## DyB2C2 in No. 127
r²SCAN results
unscreened Drude ħω_p: 5.30 eV
position of the lowest plasmon resonance: 1.69 eV
width of the transparency window above the plasmon: 0.00 eV
solar absorptance αs (opaque): 47 %
daylight transmittance of a 10 nm film: 66 %
bandwidth of hyperbolic dispersion: 0.14 eV

## La-Pt-In compound LaPtIn6 in No. 123
r²SCAN results
unscreened Drude ħω_p: 4.32 eV
lowest bare plasma energy over all polarisations: 3.65 eV
position of the lowest plasmon resonance: 11.88 eV
localised surface plasmon Q factor (−ε1/ε2) for 633 nm light: 0.08
solar absorptance αs (opaque): 36 %
daylight transmittance of a 10 nm film: 16 %

## La-Co compound La2Co3 in No. 164
r²SCAN+rVV10 results
unscreened Drude ħω_p: 3.12 eV
lowest bare plasma energy over all polarisations: 1.69 eV
position of the lowest plasmon resonance: 8.74 eV
solar absorptance αs (opaque): 44 %
daylight transmittance of a 10 nm film: 21 %
bandwidth of hyperbolic dispersion: 0.00 eV

## Ca-Y-Mg compound CaYMg2 in No. 123
r²SCAN results
unscreened Drude ħω_p: 3.60 eV
lowest bare plasma energy over all polarisations: 3.01 eV
position of the lowest plasmon resonance: 10.63 eV
localised surface plasmon Q factor (−ε1/ε2) for 633 nm light: 0.57
solar absorptance αs (opaque): 40 %
daylight transmittance of a 10 nm film: 40 %

## magnesium rhodium tin germanide (Mg4Rh2SnGe) in No. 187
r²SCAN results
unscreened Drude ħω_p: 5.06 eV
lowest bare plasma energy over all polarisations: 1.96 eV
position of the lowest plasmon resonance: 14.31 eV
localised surface plasmon Q factor (−ε1/ε2) for 633 nm light: 0.13
solar absorptance αs (opaque): 44 %
daylight transmittance of a 10 nm film: 36 %

## EuAcPd4 in F-43m
r²SCAN results
unscreened Drude ħω_p: 3.57 eV
position of the lowest plasmon resonance: 9.32 eV
localised surface plasmon Q factor (−ε1/ε2) for 633 nm light: 0.06
solar absorptance αs (opaque): 44 %
daylight transmittance of a 10 nm film: 25 %
mean ε2 over 800–2500 nm (interband only, no Drude term): 28

## lanthanum nickel iridium germanide (LaNiIrGe2) in No. 119
r²SCAN results
unscreened Drude ħω_p: 4.02 eV
lowest bare plasma energy over all polarisations: 3.37 eV
position of the lowest plasmon resonance: 14.69 eV
solar absorptance αs (opaque): 48 %
daylight transmittance of a 10 nm film: 29 %
bandwidth of hyperbolic dispersion: 0.00 eV

## hafnium ruthenium boride (Hf2RuB2) in No. 127
r²SCAN results
unscreened Drude ħω_p: 3.04 eV
lowest bare plasma energy over all polarisations: 2.17 eV
position of the lowest plasmon resonance: 20.38 eV
solar absorptance αs (opaque): 46 %
daylight transmittance of a 10 nm film: 22 %
bandwidth of hyperbolic dispersion: 0.00 eV

## Hf6NS in No. 148
r²SCAN results
unscreened Drude ħω_p: 2.38 eV
lowest bare plasma energy over all polarisations: 2.13 eV
position of the lowest plasmon resonance: 16.68 eV
solar absorptance αs (opaque): 47 %
daylight transmittance of a 10 nm film: 24 %
bandwidth of hyperbolic dispersion: 0.00 eV

## palladium in No. 139
r²SCAN results
unscreened Drude ħω_p: 8.18 eV
lowest bare plasma energy over all polarisations: 8.12 eV
position of the lowest plasmon resonance: 7.69 eV
localised surface plasmon Q factor (−ε1/ε2) for 633 nm light: 1.2
solar absorptance αs (opaque): 22 %
daylight transmittance of a 10 nm film: 27 %
experiment: Pd (Fm-3m): plasma energy 5.67 eV (from infrared Drude fit, optical)

## Mn-Fe-Co compound Mn2FeCo in No. 216
r²SCAN results
unscreened Drude ħω_p: 4.78 eV
position of the lowest plasmon resonance: 15.02 eV
solar absorptance αs (opaque): 44 %
daylight transmittance of a 10 nm film: 17 %
mean ε2 over 800–2500 nm (interband only, no Drude term): 22

## Sr-Ca-Rh compound Sr2CaRh in No. 63
r²SCAN+rVV10 results
unscreened Drude ħω_p: 2.90 eV
lowest bare plasma energy over all polarisations: 2.51 eV
position of the lowest plasmon resonance: 5.93 eV
localised surface plasmon Q factor (−ε1/ε2) for 633 nm light: 0.39
solar absorptance αs (opaque): 44 %
daylight transmittance of a 10 nm film: 40 %

## Hf-Ni-Al compound HfNi4Al8 in No. 139
r²SCAN results
unscreened Drude ħω_p: 4.17 eV
position of the lowest plasmon resonance: 18.34 eV
localised surface plasmon Q factor (−ε1/ε2) for 633 nm light: 0.10
solar absorptance αs (opaque): 40 %
daylight transmittance of a 10 nm film: 25 %
bandwidth of hyperbolic dispersion: 0.00 eV

## Zr6Rh7Ga16 in Fm-3m
r²SCAN results
unscreened Drude ħω_p: 2.31 eV
solar absorptance αs (opaque): 46 %
daylight transmittance of a 10 nm film: 21 %
mean ε2 over 800–2500 nm (interband only, no Drude term): 30

## Ti4Rh2N in Fd-3m
r²SCAN results
unscreened Drude ħω_p: 1.80 eV
position of the lowest plasmon resonance: 12.65 eV
solar absorptance αs (opaque): 44 %
daylight transmittance of a 10 nm film: 22 %
mean ε2 over 800–2500 nm (interband only, no Drude term): 42

## Cu-In-Sn compound Cu8In3Sn in No. 156
r²SCAN results
unscreened Drude ħω_p: 6.27 eV
lowest bare plasma energy over all polarisations: 5.63 eV
position of the lowest plasmon resonance: 13.60 eV
localised surface plasmon Q factor (−ε1/ε2) for 633 nm light: 0.96
solar absorptance αs (opaque): 24 %
daylight transmittance of a 10 nm film: 19 %

## delta-Ni3Nb
r²SCAN results
unscreened Drude ħω_p: 3.50 eV
lowest bare plasma energy over all polarisations: 2.79 eV
position of the lowest plasmon resonance: 10.00 eV
solar absorptance αs (opaque): 40 %
daylight transmittance of a 10 nm film: 12 %
bandwidth of hyperbolic dispersion: 0.00 eV

## Mg-Ti-Rh compound Mg2TiRh3 in No. 123
r²SCAN results
unscreened Drude ħω_p: 4.41 eV
position of the lowest plasmon resonance: 8.51 eV
localised surface plasmon Q factor (−ε1/ε2) for 633 nm light: 0.11
solar absorptance αs (opaque): 41 %
daylight transmittance of a 10 nm film: 28 %
bandwidth of hyperbolic dispersion: 0.00 eV

## In3RhSc2YGe2 in No. 38
r²SCAN results
unscreened Drude ħω_p: 2.72 eV
lowest bare plasma energy over all polarisations: 2.63 eV
position of the lowest plasmon resonance: 14.12 eV
solar absorptance αs (opaque): 50 %
daylight transmittance of a 10 nm film: 20 %
bandwidth of hyperbolic dispersion: 0.00 eV

## Y2Au15In2 in R-3m
r²SCAN results
unscreened Drude ħω_p: 4.41 eV
lowest bare plasma energy over all polarisations: 4.21 eV
localised surface plasmon Q factor (−ε1/ε2) for 633 nm light: 0.94
solar absorptance αs (opaque): 30 %
daylight transmittance of a 10 nm film: 35 %
bandwidth of hyperbolic dispersion: 0.00 eV

## zirconium copper arsenide (Zr2CuAs3) in No. 115
r²SCAN results
unscreened Drude ħω_p: 4.04 eV
lowest bare plasma energy over all polarisations: 2.11 eV
position of the lowest plasmon resonance: 18.36 eV
solar absorptance αs (opaque): 47 %
daylight transmittance of a 10 nm film: 29 %
bandwidth of hyperbolic dispersion: 0.00 eV

## Zn-Ga-Al compound Zn2Ga4Al in No. 166
r²SCAN results
unscreened Drude ħω_p: 10.23 eV
position of the lowest plasmon resonance: 13.66 eV
localised surface plasmon Q factor (−ε1/ε2) for 633 nm light: 3.2
solar absorptance αs (opaque): 8 %
daylight transmittance of a 10 nm film: 10 %
bandwidth of hyperbolic dispersion: 0.00 eV

## V-Cr-Co compound V4Cr3Co in No. 47
r²SCAN results
unscreened Drude ħω_p: 4.37 eV
lowest bare plasma energy over all polarisations: 4.20 eV
position of the lowest plasmon resonance: 10.56 eV
solar absorptance αs (opaque): 40 %
daylight transmittance of a 10 nm film: 14 %
bandwidth of hyperbolic dispersion: 0.00 eV

## Sc2IrIn in P4/mmm
r²SCAN results
unscreened Drude ħω_p: 4.13 eV
lowest bare plasma energy over all polarisations: 3.71 eV
position of the lowest plasmon resonance: 12.82 eV
solar absorptance αs (opaque): 46 %
daylight transmittance of a 10 nm film: 26 %
bandwidth of hyperbolic dispersion: 0.00 eV

## Ca-Ag-Ga compound CaAg10Ga2 in No. 69
r²SCAN results
unscreened Drude ħω_p: 5.66 eV
lowest bare plasma energy over all polarisations: 5.20 eV
position of the lowest plasmon resonance: 7.19 eV
localised surface plasmon Q factor (−ε1/ε2) for 633 nm light: 1.8
solar absorptance αs (opaque): 20 %
daylight transmittance of a 10 nm film: 35 %

## bismuth selenide (Bi3Se4) in No. 65
r²SCAN+rVV10 results
unscreened Drude ħω_p: 4.89 eV
lowest bare plasma energy over all polarisations: 4.37 eV
position of the lowest plasmon resonance: 1.32 eV
width of the transparency window above the plasmon: 0.00 eV
solar absorptance αs (opaque): 46 %
daylight transmittance of a 10 nm film: 15 %

## Nb-Rh-Pd compound Nb6RhPd in No. 200
r²SCAN results
unscreened Drude ħω_p: 2.90 eV
position of the lowest plasmon resonance: 10.27 eV
localised surface plasmon Q factor (−ε1/ε2) for 633 nm light: 0.19
solar absorptance αs (opaque): 31 %
daylight transmittance of a 10 nm film: 11 %
mean ε2 over 800–2500 nm (interband only, no Drude term): 73

## Ba-Pd compound BaPd in No. 63
r²SCAN results
unscreened Drude ħω_p: 1.68 eV
lowest bare plasma energy over all polarisations: 1.42 eV
position of the lowest plasmon resonance: 5.86 eV
solar absorptance αs (opaque): 53 %
daylight transmittance of a 10 nm film: 38 %
bandwidth of hyperbolic dispersion: 0.00 eV

## Zr4SiN2 in Cmcm
r²SCAN results
unscreened Drude ħω_p: 2.88 eV
lowest bare plasma energy over all polarisations: 2.11 eV
position of the lowest plasmon resonance: 16.56 eV
localised surface plasmon Q factor (−ε1/ε2) for 633 nm light: 0.01
solar absorptance αs (opaque): 45 %
daylight transmittance of a 10 nm film: 28 %

## Ta-Mn-Ga compound Ta3Mn4Ga in No. 123
r²SCAN results
unscreened Drude ħω_p: 3.65 eV
lowest bare plasma energy over all polarisations: 1.41 eV
position of the lowest plasmon resonance: 20.82 eV
solar absorptance αs (opaque): 43 %
daylight transmittance of a 10 nm film: 16 %
bandwidth of hyperbolic dispersion: 0.19 eV

## Ca-Ag-Bi compound CaAgBi2 in No. 129
r²SCAN+rVV10 results
unscreened Drude ħω_p: 4.67 eV
lowest bare plasma energy over all polarisations: 3.77 eV
position of the lowest plasmon resonance: 2.32 eV
width of the transparency window above the plasmon: 0.00 eV
localised surface plasmon Q factor (−ε1/ε2) for 633 nm light: 1.2
solar absorptance αs (opaque): 33 %

## PdRhSe3 in R-3
r²SCAN results
unscreened Drude ħω_p: 2.73 eV
position of the lowest plasmon resonance: 20.01 eV
solar absorptance αs (opaque): 44 %
daylight transmittance of a 10 nm film: 25 %
bandwidth of hyperbolic dispersion: 0.00 eV
mean ε2 over 800–2500 nm (interband only, no Drude term): 34